Q: What does r2SCAN+rVV10 give for P63/mmc La(0001) on R-3m Bi2Te3(0001) (remark: this method failed a lab check: work of separation)?
A: The work of separation is 1.76 J/m².

Task: estimate the r2SCAN+rVV10 with dielectric-dependent hybrid r2SCAN band edges result for I-42d MgGeAs2(100) on F-43m GaAs(100), fit 2 (remark: not checked against measurements).
Answer: valence offset (film less substrate) -0.35 eV and conduction offset (film less substrate) -0.01 eV

Task: estimate the r2SCAN+rVV10 with HSE06 band edges result for WC-type MoP (10-11) on top of triclinic Fe3Al2Si3 (001) (remark: this method failed a lab check: a barrier's change between two metals on one substrate).
Answer: electron barrier 0.78 eV and hole barrier 0.23 eV

Q: What does r2SCAN+rVV10 with HSE06 band edges give for marcasite-type NiSb2 (010) on top of HfO2 (011) [Pbca] (remark: this method failed a lab check: a barrier's change between two metals on one substrate)?
A: The electron barrier is 2.41 eV and the hole barrier is 3.60 eV.

Task: estimate the r2SCAN+rVV10 with HSE06 band edges result for I-42d ZnSnP2(100) on P-4m2 AlInAs2(001) [zincblende (100)], fit 3 (remark: not checked against measurements).
Answer: valence offset (film less substrate) -0.05 eV and conduction offset (film less substrate) 0.26 eV

Task: estimate the r2SCAN+rVV10 with HSE06 band edges result for a cubic K2PtCl6 (100)/HfO2 (001) [Pbca] junction.
Answer: valence offset (film less substrate) 0.49 eV and conduction offset (film less substrate) -2.60 eV

Q: What does r2SCAN+rVV10 give for the tetragonal AlInAs2 (001) [zincblende (100)]/cubic Si (100) interface?
A: The shortest distance across is 2.45 Å and the interface dipole is -0.67 eV.

Q: What does r2SCAN+rVV10 give for the MoSi2-type TaNi2 (001)/cubic PbSe (100) interface (remark: this method failed a lab check: work of separation)?
A: The work of separation is 1.99 J/m².

Task: estimate the r2SCAN+rVV10 with HSE06 band edges result for orthorhombic Y3Ge4 (001) on top of orthorhombic MgSiN2 (010) (remark: this method failed a lab check: a barrier's change between two metals on one substrate).
Answer: electron barrier 3.03 eV and hole barrier 2.56 eV

Q: What does r2SCAN+rVV10 give for the hexagonal TaB2 (10-11)/trigonal Te (10-10) interface?
A: The shortest distance across is 2.25 Å and the interface dipole is 0.18 eV.

Q: What does r²SCAN give for largely disordered Ti3Sc deposited on HfO2, interfacial oxygen 2 nm⁻² (remark: a learned potential made the glass)?
A: The work function of the parted electrode is 3.404 eV and the unrelaxed work of separation is 4.396 J/m².

Task: estimate the r2SCAN with hybrid band edges result for amorphous Hf0.7In0.3O1.85 on 4H-SiC (remark: a learned potential made the glass).
Answer: hole barrier 2.181 eV

Task: estimate the r2SCAN+rVV10 result for HfSeS on HfS2.
Answer: binding energy 13.67 meV/Å², spacing 3.323 Å and interface dipole -0.006 eV

Task: estimate the r2SCAN with HSE06 band edges result for Pb on ZnSe(110) (remark: this method failed a lab check: a barrier's change between two contacts on one III–V crystal; this method failed a lab check: a barrier's change between two nitrides or other such compounds on Si or Ge).
Answer: electron barrier 0.90 eV and hole barrier 1.39 eV
In the lab, Pb on ZnSe shows a Schottky barrier for electrons of 1.15 eV (300 K, n-type; average where reported values spread).

Task: estimate the r2SCAN+rVV10 with HSE06 band edges result for a vertical In2Se3-tet/GaS heterostructure of monolayers (remark: this method failed a lab check: barrier for holes).
Answer: hole barrier from the lower sheet into the upper -1.333 eV

Q: What does HSE06 + SOC give for the InP–In0.6875Ga0.3125As0.6875P0.3125 heterointerface (substrate: InP(110))?
A: The electron barrier from the first layer into the second is -0.254 eV, the hole barrier from the first layer into the second is -0.337 eV, the computed first layer's gap is 1.384 eV and the computed second layer's gap is 0.794 eV.